DFT results

cubic BN, H_N defect, relaxed off-site H, interstitial–vacancy-like configuration, defect charge -2 by r²SCAN -> distance from H to N (the nearest N among the neighbors of H and of its starting site) 1.04 Å, stretching force constant between H and N (the nearest N among the neighbors of H and of its starting site) 28.8 eV/Å², distance from H to N (the 2nd to 3rd nearest N among the neighbors of H and of its starting site) 1.94 Å, stretching force constant between H and N (the 2nd to 3rd nearest N among the neighbors of H and of its starting site) -0.8 eV/Å², distance from H to B (the nearest B among the neighbors of H and of its starting site) 2.03 Å, stretching force constant between H and B (the nearest B among the neighbors of H and of its starting site) 3.2 eV/Å²